Computed values

At the r2SCAN level, Ag₂GaAlSe₄ (space group I4̄, no. 82) shows a rms displacement along one axis (Ag, 0 K) of 5.6 pm and a rms displacement along one axis (Ag, 300 K) of 18.5 pm.

According to r2SCAN+U + spin-orbit coupling, electrons as charge carriers in Na₂NiO₂ (space group Cmc2₁, no. 36) has a Seebeck coefficient at 300 K (doping 1e+18 per cm³) of -780 μV/K, a Seebeck coefficient at 300 K (doping 1e+19 per cm³) of -582 μV/K, a Seebeck coefficient at 300 K (doping 1e+20 per cm³) of -384 μV/K and a Seebeck coefficient at 300 K (doping 1e+21 per cm³) of -188 μV/K.